Cr3NiB2 (Fmm2) / r²SCAN / bulk resistivity times mean free path along the axis where the product is largest: 49.2 ×10⁻¹⁶ Ω m²
CaAuSb (P6$_{3}$/mmc) / r²SCAN / Ca 3d partial density of states at the Fermi level per eV per Ca atom: 0.027 / Au 5d partial density of states at the Fermi level per eV per Au atom: 0.010 / Sb 5s partial density of states at the Fermi level per eV per Sb atom: 0.010 / Sb 5p partial density of states at the Fermi level per eV per Sb atom: 0.030
Sc3Zr3RuTe2 (P-62m) / r²SCAN / optical dielectric constant (real part, 633 nm): -0.28 / imaginary permittivity ε″ at 633 nm: 16
La$_{2}$Ni$_{3}$Cu (Fmmm) / r²SCAN / elastic modulus c$_{11}$: 102 GPa / elastic modulus c$_{12}$: 62.7 GPa / elastic modulus c$_{13}$: 62.5 GPa / elastic modulus c$_{22}$: 130 GPa / elastic modulus c$_{23}$: 92.1 GPa / elastic modulus c$_{33}$: 131 GPa